r²SCAN predicts that a Zn atom (bonded to 4 O; 2.40 Å from the defect) at an O vacancy (charge +2; the missing O was bonded to 1 Ga and 3 Zn; nearest metals Ga at 2.1 Å, Zn at 2.4 Å, Zn at 2.4 Å, Zn at 2.6 Å and Zn at 3.3 Å) in gallium zinc oxide (amorphous, 1 Ga per 2 Zn) (remark: not checked against measurements; a learned potential made the glass; includes a lasting rearrangement of the glass; without the cell's charged background, about 0.2 eV higher per unit of positive charge; with the core hole its sign may differ) has an initial-state Zn 1s binding-energy shift (relative to its element's mean in the defect-free film) of -0.32 eV and an initial-state Zn 1s binding-energy shift (relative to the same atom without the defect) of -0.65 eV.
HSE gives substitutional palladium on the gallium site in monoclinic gallium sesquioxide (defect with net charge +1 on a six-coordinate (octahedral) Ga site) an on-site force constant of Pd (softest direction) of 37.6 eV/Å², an on-site force constant of Pd (intermediate direction) of 43.7 eV/Å² and an on-site force constant of Pd (stiffest direction) of 45.7 eV/Å².
r2SCAN with semicore states predicts that a Ga atom (bonded to 4 O at 1.82 to 1.93 Å) in indium gallium oxide (amorphous, 1 In per 2 Ga) (defect-free, melt-quenched sample 6) (remark: such values missed their lab check; a learned potential made the glass) has a quadrupole coupling C_Q of ⁷¹Ga of 26.2 MHz.
PBEsol + defect scattering theory predicts that O at a vacancy of Au near Au on Al's site in AuAl (space group P2$_{1}$/m, #11) (replacing one 2e Al atom whose nearest neighbor is Au at 2.59 Å, cell with β = 92°) (remark: not checked against measurements) has a residual resistivity in the dilute limit (averaged over directions) of 24.0 μΩ cm per at.%.
RPBE on rescaled r2SCAN geometries gives a free-standing 0.45 nm thick (100) film of TaC (space group Fm-3m) (2 atomic layers) a density of states at the Fermi level of 0.394 states/(eV atom).
HSE06 on r2SCAN+rVV10 geometries predicts that HfS$_{2}$ in space group P-3m1 doped to 1.7×10²¹ cm⁻³ with V on the Hf sublattice (11.1% of sites) (non-SOC calculation, bulk layered phase, ordered array of charge-neutral dopants, undoped lattice constants from r2SCAN+rVV10) (remark: not checked against measurements) has a calculated mean energy of the minority-spin impurity band in the gap (above the valence band edge) of 1.74 eV, a calculated bottom of the minority-spin impurity band in the gap (above the valence band edge) of 1.65 eV, a calculated top of the minority-spin impurity band in the gap (above the valence band edge) of 1.87 eV, a filling of the minority-spin impurity band in the gap of 0.0 %, a share on V of the minority-spin impurity band in the gap of 52 % and a share on V's neighbors of the minority-spin impurity band in the gap of 8 %.
GGA-PBEsol predicts that the band of the bend of CH bonded to two C and O (the higher in wavenumber of 2 such; one mode per cell) at the reacting site after the step AlMe2(OiPr) → AlMe(OiPr)* + Me* on Mo(110) with no preadsorbed species (lateral cell size 1.1 nm²) (remark: such values missed their lab check in r2SCAN+rVV10; the product may have lower forms) has a harmonic wavenumber of 1283 cm-1.
r2SCAN-D4/SMD//B3LYP-D4 gives nucleophilic cleavage of the Si–O bond of SiF$_{3}$–OTi(OH)$_{3}$, a molecular model of titanium silicate, by the F⁻ ion in water (3 additional explicit water molecules, 1 M etchant, associative mechanism) (remark: this method missed its lab check; includes the metal's uptake of water; the metal may hold too few waters; forms with a further bridge, which can be much lower, were left out) a Gibbs energy of the reactant complex relative to the separated reactants (25 °C) of 0.1 kJ/mol, a Gibbs energy of the first transition state relative to the separated reactants (Si-F forms, 25 °C) of 4.5 kJ/mol, a Gibbs energy of the first intermediate relative to the separated reactants (adduct, 25 °C) of -30.3 kJ/mol, a Gibbs energy of the second transition state relative to the separated reactants (Si-O forms, 25 °C) of -4.8 kJ/mol, a Gibbs energy of the second intermediate relative to the separated reactants (adduct, 25 °C) of -24.1 kJ/mol and a Gibbs energy of the third transition state relative to the separated reactants (H transfer, 25 °C) of -22.7 kJ/mol.
r2SCAN molecular dynamics predicts that one impact of a neutral 25 eV Kr atom on reconstructed amorphous SiO$_{2}$ with F (impinging along the normal, aimed 0.1 Å from the highest Si, with the line 0.89 Å from an F atom 0.8 Å over the top and 0.10 Å from an Si atom 0.4 Å under the top, surface at 0 K, depths below the host's highest atom (above it negative)) (remark: the total energy wasn't well conserved; one trajectory, not a mean; a learned potential made the glass) has a kinetic energy of the projectile (at 57.6 fs) of 1.84 eV, a kinetic energy of the projectile (at 97.9 fs) of 0.35 eV, a kinetic energy of the projectile (at 139.5 fs) of 0.39 eV, a kinetic energy of the projectile (at 179.7 fs) of 0.50 eV, a kinetic energy of the projectile (at 263.7 fs) of 0.55 eV and a kinetic energy of the projectile (at 305.7 fs) of 0.55 eV.
r2SCAN+rVV10 gives the band of the Si-H stretch of SiH bonded to Cl and two Rh (one mode per cell) at the reacting site before the step SiH2Cl* → SiH2* + Cl* (earlier: SiH2Cl2 dissociates at its bond to Cl) on Rh(111) with no preadsorbed species (lateral cell size 1.0 nm²) (remark: not checked against measurements) an infrared intensity (per cell, field normal to the surface) of 23 km/mol.
LAK on r2SCAN geometries predicts that an O atom (neighbours Ga at 1.94 Å (which has 4 O), Zn at 1.97 Å (4 O), Zn at 2.06 Å (4 O), Zn at 2.13 Å (4 O); 2.93 Å from the defect) at an O vacancy holding one H (charge +1; as H on metal; the missing O was bonded to 1 Ga and 2 Zn; nearest metals Ga at 1.8 Å, Zn at 2.1 Å, Zn at 2.8 Å, Zn at 3.2 Å and Zn at 3.3 Å) in amorphous oxide with a metal composition of In:Ga:Zn = 1:1:4 (remark: such values missed their lab check; a learned potential made the glass) has a quadrupole coupling C_Q of ¹⁷O of 2.58 MHz and a field-gradient asymmetry η of 0.46.
r²SCAN predicts that gallium monophosphide (GaP) (space group F$\bar{4}$3m, #216) (under (111)[$\bar{1}$$\bar{1}$2] shear, all other stress components relaxed) has a distance between the Ga-P neighbours that the load stretches most (at 33.2% shear strain) of 2.576 Å and a distance between the Ga-P neighbours that the load stretches most (at 35% shear strain) of 2.609 Å.
rev-vdW-DF2 gives the surface reaction N$_{2}$O* → N$_{2}$* + O* over Ru(0001) in the presence of 2.5 adsorbed acac groups per nm² (1.59 nm² cell, acac: acetylacetonate) a N-O distance in the transition state (breaking bond) of 1.69 Å, a magnitude of the transition state's imaginary frequency (rigid slab) of 418 cm-1, a net Bader charge on the adsorbate in the transition state of -1.39 e and a zero-point correction to the forward barrier of -0.04 eV.
harmonic transition-state theory on RPBE//rev-vdW-DF2 gives the reaction Al(CH3CH(CH2)CH3)3* + ZrCl4* → Al(CH3CH(CH2)CH3)3Cl* + ZrCl3* on Al-terminated D023-ZrAl3(110) (remark: a reactant or product has no intact minimum) a log10 of the backward rate constant in s⁻¹ (300 °C, per site at unit coverages) of 2.7.
LAK with a full core hole on r2SCAN geometries predicts that an O atom (of a hydroxyl; neighbours Ga at 1.95 Å (which has 5 O), Ga at 2.03 Å (6 O), In at 2.32 Å (5 O); H at 0.994 Å; 0.99 Å from the defect) at interstitial H (charge +1; as a hydroxyl; nearest metals Ga at 2.5 Å, Ga at 2.6 Å, Ga at 2.6 Å, In at 2.8 Å and In at 2.9 Å) in indium gallium oxide (amorphous, 2 In per 1 Ga) (smeared by 1 eV, energy axis anchored to the peak position measured for ZnO) (remark: such values missed their lab check; a learned potential made the glass) has an onset of the O K-edge absorption (where the cross-section reaches 0.25 Mb) of 534.48 eV, a centroid of the O K-edge absorption (over 528 to 548 eV) of 539.93 eV, a peak energy of the O K-edge absorption (1st of 3 peaks) of 536.4 eV, a peak energy of the O K-edge absorption (2nd of 3 peaks) of 540.1 eV and a peak energy of the O K-edge absorption (3rd of 3 peaks) of 541.8 eV.
rev-vdW-DF2 gives solid Ta(hmds)(CH2tBu)2(C3H9NSi) (CH2tBu has SMILES CC(C)(C)[CH2-], C3H9NSi has SMILES C[Si](C)(C)[N-2]) (P$\bar{1}$ molecular crystal with 4 formula units in the primitive unit cell) a mean Ta-N bond length of 1.900 Å, a mean Ta-C bond length of 2.172 Å, a shortest intermolecular C-H contact of 2.76 Å, a shortest intermolecular H-H contact of 2.20 Å and a shortest intermolecular C-C contact of 3.69 Å.
r2SCAN+rVV10 gives WCl$_{5}$* on rutile SnO$_{2}$(110) fluorinated with 4.7 on-top and 4.7 bridging F per nm² (undissociated, 0.78 molecules/nm²) (remark: a self-trapped state could be lower; the gap nearly closes, so it's sensitive to the cell and method) a shortest bond from adsorbate W to surface F of 2.06 Å and a largest change in W-Cl bond length on adsorption of -0.045 Å.
PBEsol on HSE06 geometries gives Nb on Hf's site next to interstitial F in monoclinic HfO2 (space group P21/c) (charge +1, spin 1/2, about C1 symmetry, nucleus: O with 3 Hf at 2.06 to 2.15 Å and 1 O at 2.23 Å, 2.23 Å from the atom with the most spin) an isotropic ¹⁷O hyperfine coupling a of -37.6 MHz, an axial ¹⁷O hyperfine coupling b (A∥ = a + 2b) of -37.0 MHz, a quadrupole coupling eQVzz/h of ¹⁷O of -3.26 MHz and a net spin on the atom (in its Voronoi cell) of 0.231 electrons.
optB88-vdW//rev-vdW-DF2 gives the reaction Al(C2H5)* → Al* + C2H5* on Al-terminated Al3Ti(110) precovered with 10.7 C per nm² (1.4 nm² cell) (remark: the same calculation in rev-vdW-DF2 missed its lab check on clean surfaces' barriers; the surface itself rearranges; the layer has a lower arrangement that the search missed; may include a further rebuilding of the surface) an activation barrier from the adsorbed reactant of 0.82 eV.
r2SCAN+rVV10//rev-vdW-DF2 predicts that AlH$_{3}$Cl on Al/Cu-terminated η2-CuAl(001) (axis setting b < c < a) (remark: the same calculation in rev-vdW-DF2 missed its lab check) has a formation energy (against Al(s), HCl(g) and H2(g)) of -3.00 eV.
r2SCAN+rVV10 gives La-P co-doped m-Hf$_{0.5}$Zr$_{0.5}$O$_{2}$ (P21/c), 9.38 cat% La and 9.38 cat% P (0 GPa, Hf$_{13}$Zr$_{13}$La$_{3}$P$_{3}$O$_{64}$ quasirandom supercell, single configuration) a density of 7.250 g/cm³ and an effective polar phonon frequency of 299 cm-1.
PBEsol ΔSCF on r2SCAN+rVV10 geometries gives a surface N atom (bonded to 3 Ga, and to Al of the adsorbate; 0.1 Å above the adsorbate-free surface's top heavy atom) beside intact adsorbed AlMe2(OiPr) on bare GaN(10$\bar{1}$0) surface (1.01 nm⁻² coverage) (remark: its lab check passed, but had no case like this; at best metastable, as a reacted form is lower) a core-level N 1s binding energy (from the vacuum level of the adsorbate-free surface, calibrated to one measured line) of 402.16 eV and a core-level N 1s binding-energy shift (relative to the substrate's own line) of 0.08 eV.
r2SCAN-D4//ωB97X-D3(BJ) predicts that the gas-phase abstraction Co(EtCp)2 + OH → Co(cyclo[C(CHCH3)CHCHCHCH])(EtCp) + H2O (remark: the same calculation in ωB97M-V missed its lab check on transition metals' reaction enthalpies) has a reaction enthalpy at 298 K of -128.3 kJ/mol.
harmonic transition-state theory on RPBE//rev-vdW-DF2 predicts that the decomposition of adsorbed Al(CH$_{3}$)$_{2}$Cl to adsorbed Al(CH$_{3}$)Cl and CH$_{3}$ over Al/Ir-terminated IrAl(110) with 15.6 preadsorbed iridium atoms per square nanometer (simulation cell of 1.02 nm² in the surface plane) (remark: a bond is so stretched that an adsorbate may be little more than its pieces; an adsorbed state may be short-lived; it may split as it lands; may be too fast, as any rise to the separated fragments isn't counted; further bonds break past the saddle) has a log10 of the forward rate constant in s⁻¹ (200 °C) of 12.7, a log10 of the forward rate constant in s⁻¹ (300 °C) of 12.8 and a log10 of the forward rate constant in s⁻¹ (400 °C) of 12.9.
r2SCAN+rVV10 gives Si(OEt)4 adsorbed on bare β-Si3N4(0001) (undissociated, 0.67 molecules/nm²) (remark: partly dissociated, with a bond stretched by over 18%; the surface is metastable, as it has a lower form) a deformation energy of the surface of 1.19 eV, a deformation energy of the adsorbate of 5.03 eV, an interaction energy of the deformed adsorbate and surface of -11.69 eV and a nonlocal dispersion term of the adsorption energy of -0.91 eV.
r2SCAN molecular dynamics predicts that a recoiling B atom in BN (hexagonal BN structure, bonded to 3 N, 192-atom cell at 0 K, at r2SCAN+rVV10's lattice, kicked along [1 -0.49 -0.51 -0.02], 31° from pointing at a bonded neighbour, on a line that passes 0.1 Å from the B atom 2.5 Å ahead, one trajectory after a recoil of 67.5 eV) has a number of vacant B sites left of 0.00, a number of vacant N sites left of 1, a number of atoms left out of place (interstitial, shifted or on another element's site) of 4, a number of atoms that took a like atom's site of 1 and a final distance of the struck atom from its site of 1.0 Å.
LAK on r2SCAN+rVV10 geometries gives 2H-WSe$_{2}$:Fe (P63/mmc, [Fe] = 6.7×10²⁰ cm⁻³, 4.17% of W sites) (bulk layered crystal, periodic array of neutral dopants, at the pristine r2SCAN+rVV10 lattice, dopant on a -6m2 site, spin-orbit coupling not included) (remark: not checked against measurements; another form is close in energy, and other methods may prefer it) a shift of the conduction band edge on doping (aligned at the host's cores) of 0.038 eV, a spectral weight kept by the conduction band edge of 84 %, a share of the conduction band edge on Fe of 4.1 % and a spin splitting of the conduction band edge (minority minus majority) of -0.150 eV.
LAK on r2SCAN geometries gives MgZnO2 (Pmc21) with Sn on 12.5% of the Mg sites (2.6×10²¹ cm⁻³) (ordered alloy, periodic array of neutral dopants, at the undoped r2SCAN lattice, no spin-orbit coupling) (remark: not checked against measurements; the host is distorted throughout the cell) a calculated mean energy of the lowest impurity band in the gap (above the valence band edge) of 0.15 eV, a calculated bottom of the lowest impurity band in the gap (above the valence band edge) of 0.06 eV, a calculated top of the lowest impurity band in the gap (above the valence band edge) of 0.24 eV, a filling of the lowest impurity band in the gap of 100 %, a share on Sn of the lowest impurity band in the gap of 0.0 % and a share on Sn's neighbors of the lowest impurity band in the gap of 22 %.
PBEsol on HSE06 geometries predicts that substitutional titanium on the hafnium site neighboring a vacant silicon site in hafnon (hafnium(IV) silicate) (charge -3, spin 1/2, about Cs symmetry, nucleus: Si with 4 O at 1.62 to 1.63 Å, 3.72 Å from the atom with the most spin) (remark: the isotropic part lacks core polarization) has an isotropic ²⁹Si hyperfine coupling a of -29.3 MHz and an axial ²⁹Si hyperfine coupling b (A∥ = a + 2b) of -3.32 MHz.
r2SCAN ΔSCF on r2SCAN+rVV10 geometries gives an N atom (in a molecule with no bond to the surface; bonded to 2 C and Si; accepting an H bond from O; one of 3 alike) of intact adsorbed SiH(NMe2)3 on hydroxylated α-Al2O3(0001), with 15.3 bridging OH per nm² (coverage 0.73 per nm²) (remark: its lab check passed, but had no case like this) a core-level N 1s binding energy (from the vacuum level of the adsorbate-free surface, calibrated to one measured line) of 402.78 eV.
PBEsol on HSE06 geometries predicts that S on N's site next to a vacancy of Al in wurtzite AlN (space group P63mc) (charge -1, spin 1/2, about C1 symmetry) has a net spin on all the Al atoms of 0.03 electrons, a net spin on all the N atoms of 0.92 electrons and a net spin on all the S atoms of 0.05 electrons.
DD-PBE0 on HSE06 geometries predicts that a substitutional boron atom neighboring a substitutional selenium atom in diamond cubic elemental silicon (space group Fd$\bar{3}$m, #227) (charge 0, spin 1/2, about Cs symmetry, nucleus: Si with 3 Si at 2.34 to 2.35 Å and 1 Se at 2.51 Å, 4.02 Å from the atom with the most spin) (remark: probably depends on the cell's size; the isotropic part lacks core polarization) has an isotropic ²⁹Si hyperfine coupling a of -15.9 MHz and an axial ²⁹Si hyperfine coupling b (A∥ = a + 2b) of -9.60 MHz.